Relaxed structures from a DFT study of Mg on Si's site at the Si core of the Frank partial of vacancy type in SiC (P63mc)

They can include metastable forms and reference structures, such as a clean host or a free molecule. Learned potentials proposed many of the starting structures, and made any amorphous part.

The defect in the perfect supercell (C384MgSi383, charge +1, net moment 3 μB), relaxed in r2SCAN:
768
Lattice="15.992 -20.1532 0 15.992 20.1532 0 0 0 12.3107" pbc="T T T"
C 17.769 -15.734 -0.001
Si 15.991 -15.111 -0.001
C 10.661 -13.227 0
C 15.992 -13.225 0
C 21.323 -13.226 0
Si 14.214 -12.594 0
Si 19.547 -12.594 0
C 8.885 -10.702 0
C 14.215 -10.7 0
C 19.546 -10.701 0
Si 10.662 -10.078 0
Si 15.992 -10.076 0
Si 21.323 -10.077 0
C 10.663 -8.19 0
C 15.992 -8.189 0
C 21.322 -8.189 0
Si 7.112 -7.563 -0.001
Si 12.44 -7.558 0
Si 17.769 -7.558 0
Si 23.098 -7.559 0
C 12.44 -5.664 0
C 17.769 -5.663 0
C 23.098 -5.664 0
Si 10.665 -5.04 -0.001
Si 15.993 -5.039 0
Si 21.32 -5.04 0
Si 26.648 -5.041 0
C 10.666 -3.151 0
C 15.993 -3.151 0
C 21.321 -3.151 0
C 26.647 -3.151 0
Si 14.217 -2.52 0
Si 19.544 -2.52 0
Si 24.868 -2.519 0.001
C 8.888 -0.625 0
C 14.216 -0.625 0
C 19.545 -0.625 0
C 24.873 -0.625 0
Si 10.666 -0.001 0
Si 15.993 -0.001 0
Si 21.32 -0.001 0
Si 26.647 0.002 0
C 5.335 1.89 -0.001
C 10.663 1.887 0
C 15.992 1.887 0
C 21.322 1.887 0
C 26.651 1.889 0
Si 7.114 2.521 -0.001
Si 12.441 2.518 0
Si 17.769 2.517 0
Si 23.098 2.519 0
Si 28.426 2.522 -0.001
C 7.109 4.414 0
C 12.439 4.413 0
C 17.769 4.412 0
C 23.099 4.413 0
C 28.429 4.415 0
Si 10.663 5.036 0
Si 15.992 5.035 0
Si 21.322 5.035 0
Si 26.651 5.039 0
C 10.661 6.925 0
C 15.992 6.924 0
C 21.323 6.925 0
Si 8.885 7.556 0
Si 14.215 7.553 0
Si 19.546 7.553 0
Si 24.876 7.556 0
C 14.215 9.449 0
C 19.547 9.449 0
C 8.884 9.451 0
Si 10.66 10.073 0
Si 15.992 10.068 0
C 10.66 11.963 0
C 15.992 11.959 -0.001
Si 12.435 12.59 0
C 12.436 14.488 0
C 17.77 14.483 -0.001
Si 15.098 -17.625 1.539
C 15.102 -15.734 1.539
Si 13.324 -15.112 1.539
Si 18.659 -15.111 1.539
C 13.326 -13.225 1.539
C 18.658 -13.225 1.539
Si 11.549 -12.595 1.539
Si 16.881 -12.593 1.539
C 11.55 -10.701 1.539
C 16.881 -10.7 1.539
C 22.211 -10.701 1.539
Si 7.997 -10.081 1.539
Si 13.327 -10.077 1.539
Si 18.658 -10.076 1.539
C 7.998 -8.191 1.539
C 13.328 -8.189 1.539
C 18.657 -8.189 1.539
C 23.987 -8.19 1.539
Si 9.776 -7.56 1.539
Si 15.104 -7.558 1.539
Si 20.434 -7.558 1.539
Si 25.762 -7.56 1.539
C 9.776 -5.664 1.539
C 15.104 -5.663 1.539
C 20.433 -5.664 1.539
C 25.763 -5.664 1.539
Si 8.002 -5.042 1.539
Si 13.329 -5.04 1.539
Si 18.657 -5.039 1.539
Si 23.984 -5.04 1.539
C 2.885 -3.228 1.539
C 8.005 -3.152 1.539
C 13.329 -3.151 1.539
C 18.657 -3.151 1.539
C 23.984 -3.151 1.539
C 29.31 -3.15 1.539
Si 6.233 -2.519 1.539
Si 11.554 -2.52 1.539
Si 16.881 -2.52 1.539
Si 22.207 -2.52 1.539
Si 27.528 -2.518 1.539
C 6.224 -0.625 1.539
C 11.552 -0.625 1.539
C 16.881 -0.625 1.539
C 22.209 -0.625 1.539
C 27.538 -0.624 1.539
C 0.889 -0.401 1.539
Si 2.697 0.02 1.539
Si 8.003 0 1.539
Si 13.329 -0.001 1.539
Si 18.657 -0.001 1.539
Si 23.984 0 1.539
Si 29.31 0.005 1.539
C 2.677 1.912 1.539
C 7.999 1.888 1.539
C 13.328 1.887 1.539
C 18.657 1.887 1.539
C 23.987 1.888 1.539
C 29.317 1.89 1.539
Si 4.458 2.53 1.539
Si 9.777 2.519 1.539
Si 15.105 2.518 1.539
Si 20.433 2.518 1.539
Si 25.762 2.52 1.539
C 4.446 4.42 1.539
C 9.774 4.413 1.539
C 15.104 4.412 1.539
C 20.434 4.412 1.539
C 25.764 4.414 1.539
Si 7.998 5.038 1.539
Si 13.327 5.035 1.539
Si 18.657 5.035 1.539
Si 23.987 5.037 1.539
C 7.996 6.926 1.539
C 13.326 6.924 1.539
C 18.658 6.924 1.539
C 23.988 6.925 1.539
Si 6.22 7.558 1.539
Si 11.55 7.554 1.539
Si 16.881 7.552 1.539
Si 22.212 7.554 1.539
C 11.549 9.45 1.539
C 16.881 9.448 1.539
C 22.212 9.449 1.539
Si 7.995 10.075 1.539
Si 13.325 10.07 1.539
Si 18.658 10.068 1.539
C 13.325 11.961 1.539
C 18.66 11.959 1.539
Si 15.1 12.583 1.539
Si 20.443 12.576 1.539
C 15.1 14.482 1.539
C 20.458 14.469 1.539
Si 13.321 15.11 1.539
Si 18.672 15.078 1.539
Mg 16.885 17.631 1.539
Si 15.976 -20.133 3.103
C 15.986 -18.241 3.087
Si 17.771 -17.625 3.081
C 17.769 -15.734 3.078
Si 15.991 -15.11 3.079
C 10.661 -13.227 3.078
C 15.992 -13.224 3.078
C 21.323 -13.226 3.078
Si 14.214 -12.594 3.078
Si 19.547 -12.594 3.078
C 8.885 -10.702 3.078
C 14.215 -10.7 3.078
C 19.546 -10.701 3.078
Si 10.662 -10.078 3.078
Si 15.992 -10.076 3.078
Si 21.323 -10.077 3.078
C 10.663 -8.19 3.078
C 15.992 -8.189 3.078
C 21.322 -8.189 3.078
Si 7.112 -7.563 3.078
Si 12.44 -7.558 3.078
Si 17.769 -7.558 3.078
Si 23.098 -7.559 3.078
C 7.114 -5.667 3.079
C 12.44 -5.664 3.078
C 17.769 -5.663 3.078
C 23.098 -5.664 3.078
Si 5.341 -5.046 3.081
Si 10.665 -5.04 3.078
Si 15.993 -5.039 3.078
Si 21.32 -5.04 3.078
Si 26.648 -5.041 3.078
C 5.361 -3.155 3.087
C 10.666 -3.151 3.078
C 15.993 -3.151 3.078
C 21.321 -3.151 3.078
C 26.646 -3.151 3.078
Si 3.584 -2.514 3.099
Si 8.893 -2.519 3.079
Si 14.217 -2.52 3.078
Si 19.544 -2.52 3.078
Si 24.868 -2.519 3.078
C 3.562 -0.622 3.081
C 8.888 -0.625 3.078
C 14.216 -0.625 3.078
C 19.545 -0.625 3.078
C 24.873 -0.625 3.078
C 30.2 -0.621 3.081
Si 5.343 0.003 3.079
Si 10.666 -0.001 3.078
Si 15.993 -0.001 3.078
Si 21.32 -0.001 3.078
Si 26.647 0.002 3.078
C 5.335 1.89 3.079
C 10.663 1.887 3.078
C 15.992 1.887 3.078
C 21.322 1.887 3.078
C 26.651 1.889 3.078
Si 7.114 2.521 3.079
Si 12.44 2.518 3.078
Si 17.769 2.517 3.078
Si 23.098 2.519 3.078
Si 28.426 2.522 3.079
C 7.109 4.414 3.078
C 12.439 4.413 3.078
C 17.769 4.412 3.078
C 23.099 4.413 3.078
C 28.429 4.415 3.078
Si 5.334 5.041 3.079
Si 10.663 5.036 3.078
Si 15.992 5.035 3.078
Si 21.322 5.036 3.078
Si 26.651 5.039 3.078
C 10.661 6.925 3.078
C 15.992 6.924 3.078
C 21.323 6.925 3.078
Si 8.885 7.556 3.078
Si 14.215 7.553 3.078
Si 19.546 7.553 3.078
Si 24.876 7.556 3.078
C 14.215 9.449 3.078
C 19.547 9.449 3.078
C 8.884 9.451 3.078
Si 10.66 10.073 3.078
Si 15.992 10.067 3.078
Si 21.325 10.068 3.079
C 10.66 11.963 3.078
C 15.992 11.959 3.079
C 21.326 11.958 3.081
Si 12.435 12.59 3.078
Si 17.771 12.583 3.08
C 12.436 14.488 3.078
C 17.77 14.483 3.079
Si 15.985 15.078 3.088
Si 14.18 17.639 3.089
C 15.883 16.926 3.261
Si 15.095 -17.622 4.628
C 15.101 -15.732 4.619
Si 13.323 -15.111 4.617
Si 18.659 -15.112 4.618
C 13.326 -13.225 4.617
C 18.658 -13.226 4.617
Si 11.549 -12.595 4.617
Si 16.881 -12.593 4.617
C 11.55 -10.701 4.617
C 16.881 -10.7 4.617
C 22.211 -10.701 4.617
Si 7.998 -10.08 4.617
Si 13.327 -10.077 4.617
Si 18.657 -10.077 4.617
C 7.998 -8.191 4.617
C 13.328 -8.189 4.617
C 18.657 -8.189 4.617
C 23.987 -8.19 4.617
Si 9.776 -7.559 4.617
Si 15.104 -7.558 4.617
Si 20.433 -7.558 4.617
Si 25.762 -7.56 4.617
C 9.777 -5.664 4.617
C 15.105 -5.663 4.617
C 20.433 -5.664 4.617
C 25.762 -5.665 4.617
Si 8.002 -5.041 4.619
Si 13.329 -5.04 4.617
Si 18.657 -5.039 4.617
Si 23.984 -5.04 4.617
C 8.007 -3.152 4.619
C 13.329 -3.151 4.617
C 18.657 -3.151 4.617
C 23.984 -3.151 4.617
C 29.293 -3.155 4.634
C 2.669 -3.15 4.62
Si 6.237 -2.517 4.628
Si 11.554 -2.519 4.617
Si 16.881 -2.52 4.616
Si 22.206 -2.52 4.617
Si 27.52 -2.517 4.621
C 0.889 -0.622 4.622
C 6.225 -0.624 4.619
C 11.552 -0.625 4.617
C 16.881 -0.625 4.617
C 22.209 -0.625 4.617
C 27.536 -0.624 4.618
Si 2.67 0.005 4.62
Si 8.003 0.001 4.618
Si 13.329 -0.001 4.617
Si 18.657 -0.001 4.617
Si 23.984 0 4.617
Si 29.309 0.003 4.623
C 2.666 1.89 4.617
C 7.999 1.888 4.617
C 13.328 1.887 4.617
C 18.657 1.887 4.617
C 23.986 1.888 4.617
C 29.315 1.89 4.619
Si 4.446 2.522 4.617
Si 9.777 2.519 4.617
Si 15.105 2.517 4.617
Si 20.433 2.518 4.617
Si 25.761 2.52 4.617
C 4.443 4.415 4.616
C 9.774 4.413 4.617
C 15.104 4.412 4.617
C 20.434 4.412 4.617
C 25.764 4.414 4.617
Si 7.998 5.038 4.617
Si 13.327 5.035 4.617
Si 18.657 5.035 4.617
Si 23.987 5.037 4.617
C 7.996 6.926 4.617
C 13.326 6.924 4.617
C 18.658 6.924 4.617
C 23.988 6.925 4.617
Si 6.22 7.558 4.617
Si 11.549 7.554 4.617
Si 16.881 7.552 4.617
Si 22.212 7.554 4.617
C 11.548 9.449 4.617
C 16.881 9.448 4.617
C 22.212 9.449 4.618
Si 7.995 10.075 4.617
Si 13.324 10.068 4.617
Si 18.659 10.069 4.617
C 13.322 11.958 4.617
C 18.659 11.96 4.618
Si 15.099 12.575 4.622
Si 20.437 12.59 4.618
C 15.091 14.468 4.633
C 20.436 14.489 4.616
Si 13.317 15.107 4.62
Si 18.66 15.11 4.618
Si 16.887 17.64 4.645
Si 15.988 -20.149 6.161
C 15.991 -18.263 6.157
Si 17.769 -17.63 6.157
C 17.769 -15.738 6.155
Si 15.992 -15.111 6.157
C 10.661 -13.227 6.155
C 15.992 -13.225 6.156
C 21.323 -13.227 6.155
Si 14.215 -12.594 6.155
Si 19.547 -12.594 6.156
C 8.885 -10.702 6.156
C 14.215 -10.701 6.155
C 19.546 -10.701 6.155
Si 10.662 -10.078 6.156
Si 15.992 -10.076 6.155
Si 21.322 -10.077 6.155
C 10.663 -8.189 6.156
C 15.992 -8.189 6.155
C 21.322 -8.189 6.155
Si 7.11 -7.56 6.156
Si 12.44 -7.558 6.155
Si 17.769 -7.558 6.155
Si 23.098 -7.559 6.155
C 7.11 -5.664 6.155
C 12.44 -5.664 6.155
C 17.769 -5.663 6.155
C 23.097 -5.664 6.155
Si 5.335 -5.041 6.156
Si 10.665 -5.04 6.156
Si 15.993 -5.039 6.155
Si 21.32 -5.04 6.155
Si 26.646 -5.042 6.156
C 5.336 -3.151 6.157
C 10.666 -3.151 6.156
C 15.993 -3.151 6.155
C 21.32 -3.151 6.155
C 26.643 -3.153 6.159
Si 3.563 -2.517 6.16
Si 8.893 -2.519 6.158
Si 14.218 -2.52 6.155
Si 19.544 -2.52 6.155
Si 24.866 -2.519 6.156
C 3.557 -0.624 6.156
C 8.888 -0.625 6.156
C 14.216 -0.625 6.155
C 19.545 -0.625 6.155
C 24.872 -0.625 6.156
C 30.205 -0.625 6.157
Si 5.336 0.002 6.157
Si 10.666 -0.001 6.156
Si 15.993 -0.001 6.155
Si 21.32 -0.001 6.155
Si 26.646 0.001 6.157
C 5.332 1.889 6.155
C 10.663 1.887 6.156
C 15.993 1.887 6.155
C 21.322 1.887 6.155
C 26.65 1.888 6.156
Si 7.111 2.52 6.156
Si 12.441 2.518 6.155
Si 17.769 2.517 6.155
Si 23.097 2.519 6.155
Si 28.424 2.522 6.157
C 7.108 4.414 6.155
C 12.439 4.413 6.155
C 17.769 4.412 6.155
C 23.099 4.413 6.155
C 28.429 4.415 6.156
Si 5.332 5.039 6.156
Si 10.663 5.036 6.155
Si 15.992 5.035 6.155
Si 21.322 5.036 6.155
Si 26.651 5.039 6.156
C 10.661 6.925 6.156
C 15.992 6.924 6.155
C 21.323 6.924 6.156
Si 8.885 7.556 6.156
Si 14.215 7.553 6.155
Si 19.546 7.554 6.156
Si 24.876 7.557 6.156
C 14.215 9.449 6.155
C 19.547 9.45 6.156
C 8.884 9.451 6.156
Si 10.66 10.072 6.156
Si 15.993 10.067 6.156
Si 21.324 10.072 6.156
C 10.659 11.962 6.156
C 15.994 11.957 6.158
C 21.324 11.963 6.156
Si 12.434 12.589 6.157
Si 17.77 12.589 6.156
C 12.432 14.486 6.158
C 17.768 14.488 6.155
Si 15.991 15.106 6.16
C 15.985 16.997 6.176
Si 14.207 17.635 6.16
Si 15.1 -17.63 7.694
C 15.103 -15.737 7.694
Si 13.325 -15.113 7.694
Si 18.659 -15.113 7.694
C 13.326 -13.226 7.694
C 18.658 -13.226 7.694
Si 11.549 -12.595 7.694
Si 16.881 -12.593 7.694
C 11.55 -10.701 7.694
C 16.881 -10.7 7.694
C 22.211 -10.702 7.694
Si 7.997 -10.079 7.694
Si 13.327 -10.077 7.694
Si 18.657 -10.076 7.694
C 7.997 -8.19 7.694
C 13.328 -8.189 7.694
C 18.657 -8.189 7.694
C 23.986 -8.19 7.694
Si 9.775 -7.559 7.694
Si 15.104 -7.558 7.694
Si 20.433 -7.558 7.694
Si 25.762 -7.561 7.694
C 9.775 -5.664 7.694
C 15.105 -5.663 7.694
C 20.433 -5.664 7.694
C 25.76 -5.666 7.694
Si 8 -5.04 7.694
Si 13.329 -5.04 7.694
Si 18.657 -5.039 7.694
Si 23.983 -5.041 7.694
C 2.669 -3.15 7.694
C 8.001 -3.151 7.694
C 13.33 -3.151 7.694
C 18.657 -3.151 7.694
C 23.982 -3.152 7.694
C 29.311 -3.154 7.694
Si 6.227 -2.519 7.694
Si 11.555 -2.519 7.694
Si 16.881 -2.52 7.694
Si 22.205 -2.519 7.694
Si 27.532 -2.519 7.694
C 0.891 -0.623 7.694
C 6.222 -0.624 7.694
C 11.553 -0.625 7.694
C 16.881 -0.625 7.694
C 22.209 -0.625 7.694
C 27.538 -0.625 7.694
Si 2.669 0.004 7.694
Si 8.001 0 7.694
Si 13.33 -0.001 7.694
Si 18.657 -0.001 7.694
Si 23.983 0 7.694
Si 29.313 0.002 7.695
C 2.666 1.89 7.694
C 7.998 1.888 7.694
C 13.328 1.887 7.694
C 18.657 1.887 7.694
C 23.986 1.888 7.694
C 29.316 1.889 7.694
Si 4.445 2.522 7.694
Si 9.776 2.519 7.694
Si 15.105 2.518 7.694
Si 20.433 2.518 7.694
Si 25.76 2.521 7.694
C 4.443 4.415 7.694
C 9.774 4.413 7.694
C 15.104 4.412 7.694
C 20.434 4.412 7.694
C 25.764 4.414 7.694
Si 7.997 5.038 7.694
Si 13.328 5.035 7.694
Si 18.657 5.035 7.694
Si 23.986 5.037 7.694
C 7.996 6.926 7.694
C 13.327 6.924 7.694
C 18.658 6.924 7.694
C 23.988 6.926 7.694
Si 6.22 7.558 7.694
Si 11.55 7.554 7.694
Si 16.881 7.552 7.694
Si 22.211 7.555 7.694
C 11.549 9.45 7.694
C 16.882 9.447 7.694
C 22.212 9.451 7.694
Si 7.995 10.074 7.694
Si 13.326 10.069 7.694
Si 18.659 10.071 7.694
C 13.325 11.96 7.694
C 18.659 11.962 7.694
Si 15.101 12.586 7.694
Si 20.436 12.592 7.694
C 15.1 14.483 7.694
C 20.435 14.489 7.694
Si 13.322 15.109 7.694
Si 18.66 15.112 7.694
Si 16.889 17.639 7.695
Si 15.988 -20.149 9.228
C 15.991 -18.263 9.231
Si 17.769 -17.63 9.232
C 17.769 -15.738 9.233
Si 15.992 -15.111 9.231
C 10.661 -13.227 9.233
C 15.992 -13.225 9.233
C 21.323 -13.227 9.233
Si 14.215 -12.594 9.233
Si 19.547 -12.594 9.233
C 8.885 -10.702 9.233
C 14.215 -10.701 9.233
C 19.546 -10.701 9.233
Si 10.662 -10.078 9.233
Si 15.992 -10.076 9.233
Si 21.322 -10.077 9.233
C 10.663 -8.189 9.233
C 15.992 -8.189 9.233
C 21.322 -8.189 9.233
Si 7.11 -7.56 9.233
Si 12.44 -7.558 9.233
Si 17.769 -7.558 9.233
Si 23.098 -7.559 9.233
C 7.11 -5.664 9.233
C 12.44 -5.664 9.233
C 17.769 -5.663 9.233
C 23.098 -5.664 9.233
Si 5.335 -5.041 9.232
Si 10.665 -5.04 9.232
Si 15.993 -5.039 9.233
Si 21.32 -5.04 9.233
Si 26.646 -5.042 9.232
C 5.336 -3.151 9.231
C 10.666 -3.151 9.232
C 15.993 -3.151 9.233
C 21.32 -3.151 9.233
C 26.643 -3.153 9.23
Si 3.563 -2.517 9.228
Si 8.893 -2.519 9.23
Si 14.218 -2.52 9.233
Si 19.544 -2.52 9.233
Si 24.866 -2.519 9.232
C 3.557 -0.624 9.232
C 8.888 -0.625 9.232
C 14.216 -0.625 9.233
C 19.545 -0.625 9.233
C 24.873 -0.625 9.233
C 30.205 -0.625 9.232
Si 5.336 0.002 9.232
Si 10.666 -0.001 9.233
Si 15.993 -0.001 9.233
Si 21.32 -0.001 9.233
Si 26.646 0.001 9.232
C 5.332 1.889 9.233
C 10.663 1.887 9.233
C 15.993 1.887 9.233
C 21.322 1.887 9.233
C 26.65 1.888 9.232
Si 7.111 2.52 9.233
Si 12.441 2.518 9.233
Si 17.769 2.517 9.233
Si 23.097 2.519 9.233
Si 28.424 2.522 9.231
C 7.108 4.414 9.233
C 12.439 4.413 9.233
C 17.769 4.412 9.233
C 23.099 4.413 9.233
C 28.429 4.415 9.232
Si 5.332 5.039 9.232
Si 10.663 5.036 9.233
Si 15.992 5.035 9.233
Si 21.322 5.036 9.233
Si 26.651 5.039 9.233
C 10.661 6.925 9.233
C 15.992 6.924 9.233
C 21.323 6.924 9.233
Si 8.885 7.556 9.233
Si 14.215 7.553 9.233
Si 19.546 7.554 9.233
Si 24.876 7.556 9.233
C 14.215 9.449 9.233
C 19.547 9.45 9.233
C 8.884 9.451 9.233
Si 10.66 10.072 9.233
Si 15.993 10.067 9.232
Si 21.324 10.072 9.233
C 10.659 11.962 9.233
C 15.994 11.957 9.231
C 21.324 11.963 9.233
Si 12.434 12.589 9.232
Si 17.77 12.589 9.233
C 12.432 14.486 9.231
C 17.769 14.488 9.233
Si 15.991 15.106 9.229
C 15.985 16.997 9.213
Si 14.207 17.635 9.229
Si 16.888 17.64 10.743
Si 15.095 -17.622 10.761
C 15.101 -15.732 10.769
Si 13.323 -15.111 10.771
Si 18.659 -15.112 10.77
C 13.326 -13.225 10.772
C 18.658 -13.226 10.771
Si 11.549 -12.595 10.772
Si 16.881 -12.594 10.771
C 11.55 -10.701 10.772
C 16.881 -10.7 10.772
C 22.211 -10.701 10.772
Si 7.998 -10.08 10.771
Si 13.327 -10.077 10.772
Si 18.657 -10.077 10.772
C 7.998 -8.191 10.771
C 13.328 -8.189 10.772
C 18.657 -8.189 10.772
C 23.987 -8.19 10.772
Si 9.776 -7.559 10.771
Si 15.104 -7.558 10.772
Si 20.434 -7.558 10.772
Si 25.762 -7.56 10.772
C 9.777 -5.664 10.771
C 15.105 -5.663 10.772
C 20.433 -5.664 10.772
C 25.762 -5.665 10.772
Si 8.002 -5.041 10.769
Si 13.329 -5.04 10.772
Si 18.657 -5.039 10.772
Si 23.984 -5.04 10.772
C 8.007 -3.152 10.769
C 13.329 -3.151 10.772
C 18.657 -3.151 10.772
C 23.984 -3.151 10.772
C 29.294 -3.155 10.755
C 2.67 -3.15 10.768
Si 6.237 -2.517 10.76
Si 11.554 -2.519 10.771
Si 16.881 -2.52 10.772
Si 22.207 -2.52 10.772
Si 27.521 -2.517 10.768
C 0.889 -0.621 10.767
C 6.225 -0.624 10.769
C 11.552 -0.625 10.772
C 16.881 -0.625 10.772
C 22.209 -0.625 10.772
C 27.536 -0.624 10.771
Si 2.67 0.005 10.768
Si 8.003 0.001 10.771
Si 13.329 -0.001 10.772
Si 18.657 -0.001 10.772
Si 23.984 0 10.772
Si 29.309 0.004 10.766
C 2.666 1.89 10.771
C 7.999 1.888 10.771
C 13.328 1.887 10.772
C 18.657 1.887 10.772
C 23.986 1.888 10.772
C 29.315 1.89 10.77
Si 4.446 2.522 10.771
Si 9.777 2.519 10.771
Si 15.105 2.518 10.772
Si 20.433 2.518 10.772
Si 25.762 2.52 10.772
C 4.443 4.415 10.772
C 9.774 4.413 10.772
C 15.104 4.412 10.772
C 20.434 4.412 10.772
C 25.764 4.414 10.772
Si 7.998 5.038 10.771
Si 13.327 5.035 10.772
Si 18.657 5.035 10.772
Si 23.987 5.037 10.772
C 7.996 6.926 10.772
C 13.326 6.924 10.772
C 18.658 6.924 10.772
C 23.988 6.925 10.772
Si 6.22 7.558 10.771
Si 11.549 7.554 10.772
Si 16.881 7.552 10.772
Si 22.212 7.554 10.771
C 11.548 9.449 10.772
C 16.881 9.448 10.772
C 22.213 9.449 10.771
Si 7.995 10.075 10.772
Si 13.324 10.068 10.772
Si 18.659 10.069 10.771
C 13.322 11.958 10.772
C 18.659 11.96 10.771
Si 15.099 12.575 10.767
Si 20.437 12.59 10.771
C 15.091 14.468 10.755
C 20.436 14.489 10.772
Si 13.317 15.107 10.769
Si 18.66 15.11 10.771
C 15.882 16.925 12.126
Si 15.976 -20.132 12.286
C 15.986 -18.24 12.301
Si 17.771 -17.625 12.307
C 7.115 -5.667 12.309
Si 5.341 -5.046 12.307
C 5.361 -3.155 12.301
Si 3.585 -2.514 12.289
Si 8.893 -2.519 12.309
C 3.562 -0.622 12.307
C 30.2 -0.621 12.307
Si 5.343 0.003 12.308
Si 5.334 5.041 12.309
Si 21.325 10.068 12.309
C 21.326 11.958 12.308
Si 17.771 12.584 12.309
Si 15.985 15.077 12.301
Si 14.18 17.64 12.3
